Simulation summary

Calculations on Ag2AuMg3Pd6 in C2/m with DFT (PBEsol) yield a bulk modulus of 138 GPa. Calculations on IrRuS6Sr in P312 with DFT (PBEsol) yield a bulk modulus of 64 GPa.